First-principles data

compound & symmetry & case & functional & theoretical E_g (direct) [eV] \\
\hline
Ag4Cd2SiGeSe4Te4 & C2 & - & M06-2X & 3.785 \\
MgAl10O16 & R3m & -1.6% uniaxial strain along [1-100] & evGW0@r2SCAN & 8.072 \\